With r²SCAN+rVV10, we obtain for the band of the bend of SiH bonded to Cl and two Si (the higher in wavenumber of 2 such; one mode per cell) at the reacting site before the step Cl* + H* → HCl(g) (with both atoms from the first of two neighbouring top atoms that aren't dimerised (SiH-Cl and GeH-H); each site atom also has an outer H) on (001) face of silicon (2×1 structure, rest of the surface covered with H) (2.4 nm² supercell) an ω_harm of 772 1/cm and a vibrational wavenumber in the harmonic approximation with hydrogen exchanged for deuterium of 563 1/cm.

With PBEsol at r²SCAN's lattice, we obtain for a nearest-neighbor N_O–H_i pair in hafnium oxide (HfO2) (space group Pca21, orthorhombic) (charge 0, at a 3-fold site of O, C1 symmetry, local vibrational mode: the highest of 3, mainly a stretch of N-H) a harmonic vibrational wavenumber of 3288 1/cm.

With r²SCAN+rVV10, we obtain for a loss peak (mostly the antisymmetric N-H stretch of weakly hydrogen-bonded NH2 bonded to Si) in the infrared difference spectrum (after less before, reacting groups only, field normal to the surface, 20 cm-1 line width) of the step N-H* + HfCp(NMe2)3 → N-Hf(C5H5)(NMe2)2* + HNMe2 on β-Si3N4(0001) with 6.0 NH2 and 6.0 NH per nm² (1.5 nm² cell) (remark: such values missed their lab check in r2SCAN+rVV10; the product may have lower forms) an ω_harm of 3604 1/cm.

With GGA-PBEsol, we obtain for the band of the Si-O stretch of OH bonded to Si (mixed with the motion of the slab's own bonds; the higher in wavenumber of 2 such; one mode per cell) at the reacting site before the step O-H* + SiCl4 → O-SiCl3* + HCl on a-SiO2 surface at a coverage of 4.1 OH/nm² (1.5 nm² supercell) (remark: such values missed their lab check in r2SCAN+rVV10; one small patch, and a learned potential made the glass) an ω_harm of 944 1/cm.

Calculations on the band of the bend of OH bonded to Al (mixed with the Al-O stretch of OH bonded to Al; the higher in wavenumber of 2 such; 2 modes per cell) on amorphous Al2O3 with 7.2 OH per nm² (1.1 nm² cell) with rev-vdW-DF2 (remark: such values missed their lab check in r2SCAN+rVV10; one small patch, and a learned potential made the glass) yield an ω_harm (intensity-weighted mean) of 731 1/cm.